DFT results

Task: estimate the r2SCAN+rVV10 result for a free-standing ZrO₂ slab (parent phase: polar orthorhombic Pca21, orientation: (010), cation layers: 6) (polar axis c, 2×1 cell, bare, doped with 1 Ge for Zr per 54 Å² cell, dopants in the second cation layer) (remark: not checked against measurements; the k-mesh can miss a band edge).
Answer: ionisation energy I for the face near the dopant sites 7.72 eV, ionization energy at the surface far from the dopants 8.00 eV, χ (dopant-side surface) 3.80 eV, electron affinity (E_vac − EC), far face 4.08 eV and theoretical VBM–CBM gap (counting any surface states) 3.92 eV

Q: What does r2SCAN+rVV10 give for an unsupported 6-cation-layer HfO₂ (111) slab cleaved from the monoclinic P21/c phase (bare, doped with 2 Gd for Hf and 1 O vacancy per 49 Å² cell, dopants in the outermost cation layer) (remark: not checked against measurements; the k-mesh can miss a band edge; 4f levels left out)?
A: The ionisation energy I for the face near the dopant sites is 6.61 eV, the ionization energy at the surface far from the dopants is 6.93 eV, the χ (dopant-side surface) is 2.33 eV, the electron affinity (E_vac − EC), far face is 2.65 eV and the theoretical VBM–CBM gap (counting any surface states) is 4.28 eV.

Task: estimate the one-shot HSE06 on r2SCAN+rVV10 orbitals and geometries result for a free-standing (001) film of 6 cation layers cut from monoclinic (P21/c) ZrO2 (2×1 cell, bare, doped with 1 Sn for Zr per 54 Å² cell, dopants in the second cation layer) (remark: not checked against measurements; the k-mesh can miss a band edge).
Answer: ionisation energy I for the face near the dopant sites 8.81 eV, ionization energy at the surface far from the dopants 8.68 eV, χ (dopant-side surface) 3.61 eV, electron affinity (E_vac − EC), far face 3.47 eV and theoretical VBM–CBM gap (counting any surface states) 5.21 eV

Q: What does r2SCAN+rVV10 give for an isolated slab with 12 metal-atom layers built from bulk P42/nmc Hf₀.₅Zr₀.₅O₂ in the (100) orientation (indexed on a 3.6 × 3.6 × 5.2 Å cell, Hf and Zr in alternate planes, bare) (remark: not checked against measurements; the k-mesh can miss a band edge)?
A: The mean ionization potential (IP) of the top and bottom surfaces is 5.89 eV, the depth of the conduction band minimum below the vacuum level, averaged over both faces is 1.90 eV and the theoretical VBM–CBM gap (counting any surface states) is 3.98 eV.

Task: estimate the r2SCAN+rVV10 result for a free-standing (-111) film of 3 cation layers cut from monoclinic (P21/c) HfO2 (with 4 H2O taken up on each face per 44 Å² cell) (remark: the same calculation in HSE06 missed its lab check; some molecules are loosely bound and turn easily; sensitive to the arrangement of H; the k-mesh can miss a band edge).
Answer: ionization energy from the bulk VBM averaged over both surfaces 5.49 eV

Q: What does one-shot HSE06 on r2SCAN+rVV10 orbitals and geometries give for a freestanding rutile-type TiO₂ (P42/mnm) nanosheet with (110) faces and a thickness of 6 cation layers (2×1 cell, bare, doped with 2 La for Ti and 1 O vacancy per 38 Å² cell, dopants in the middle layers) (remark: not checked against measurements; the k-mesh can miss a band edge)?
A: The ionisation energy I measured to the upper of the slab's two vacuum levels is 8.58 eV and the depth of the valence band maximum below the lower of the two surface vacuum levels is 8.05 eV.

Task: estimate the r2SCAN+rVV10 result for a free-standing (-111) film of 6 cation layers cut from monoclinic (P21/c) ZrO2 (bare, doped with 1 N for O and 1 F for O per 44 Å² cell, dopants in the second cation layer) (remark: not checked against measurements; the k-mesh can miss a band edge).
Answer: ionisation energy I for the face near the dopant sites 6.93 eV, ionization energy at the surface far from the dopants 6.85 eV, χ (dopant-side surface) 3.03 eV, electron affinity (E_vac − EC), far face 2.94 eV and theoretical VBM–CBM gap (counting any surface states) 3.90 eV

Q: What does one-shot HSE06 on r2SCAN+rVV10 orbitals and geometries give for a free-standing (100) film of 6 cation layers cut from polar orthorhombic (Pca21) HfO2 (polar axis c, 1×2 cell, bare, doped with 1 Y for Hf and 1 interstitial H per 51 Å² cell, dopants in the middle layers) (remark: not checked against measurements; the doped film is only metastable; the k-mesh can miss a band edge)?
A: The ionisation energy I measured to the upper of the slab's two vacuum levels is 8.45 eV, the depth of the valence band maximum below the lower of the two surface vacuum levels is 8.20 eV, the electron affinity (E_vac − EC), higher-E_vac face is 3.02 eV, the EEA on the low-vacuum-level side of the slab is 2.77 eV and the theoretical VBM–CBM gap (counting any surface states) is 5.43 eV.